Calculated properties

| Formula | Symmetry | Case | Theory | Remark | Result |
|---|---|---|---|---|---|
| rhombohedral Ga2Al2C3 | R-3m, no. 166 | (11-20) surface plane, 6.7 Å film | PBE+D3(BJ) | doubtful: it includes the strain energy of another functional's geometry | γ_surf 1.86 J m-2 |
| tetragonal SiGe5 | I-4m2, no. 119 | neutral vacancy on the silicon sublattice (VSi), 30-atom cell | DFT-PBEsol | - | average outward displacement of the defect's nearest neighbors -0.379 Å; maximum host-atom displacement 0.385 Å |
| monoclinic Sn3GeSi2N8 | Pm, no. 6 | neutral tin-on-silicon antisite defect (SnSi) (site 2 of 2), 28-atom cell, from the pure elements | RPBE | doubtful: it includes the strain energy of another functional's geometry | energy of formation 3.70 eV |
| 2H-ScCuO2 | P63/mmc | (11-20) surface, 4.8 Å film | DFT-PBEsol | - | γ_surf 1.20 J m-2 |
| tetragonal Si3C2Ge | I-4m2, no. 119 | (100) surface plane, 4.9 Å film | DFT-PBE | doubtful: it includes the strain energy of another functional's geometry | γ_surf 1.38 J m-2 |
| rhombohedral InGaSe2 | R3m, no. 160 | zinc-on-gallium substitution (ZnGa), 1 in 7 | optB88-vdW | doubtful: it includes the strain energy of another functional's geometry | substitution energy 0.51 eV |
| rock-salt TaC | Fm-3m | neutral H interstitial, 32-atom cell | DFT-PBEsol | - | near-Fermi-level density of states (DOS, window half-width ≈ 0.4 eV) 0.289 states/eV per atom |
| InBiSb6Te12 | Pm | - | rev-vdW-DF2 | - | excess enthalpy over a mechanical mixture of R3m BiSb3Te6 and R3m InSb3Te6 1.681 meV atom⁻¹ |
| 4H-SnS2 | P63mc | neutral S vacancy (site 2 of 2), 24-atom cell, S-rich | DFT-PBEsol | doubtful: it includes the strain energy of another functional's geometry | energy of formation 1.58 eV |
| L11 PtPd | R-3m | (11-20) surface, 8.4 Å film | EAM (force field) | - | γ_surf 2.20 J m-2 |
| LiCuBr2 | P-4m2 | sheet, 4 layers | rSCAN | - | E_vac − E_VBM 5.69 eV |
| 1T-TaS2 | - | two-dimensional structure, 1 layer | PBE+D3(BJ) | - | cleavage energy E_cl 0.59 J m-2 |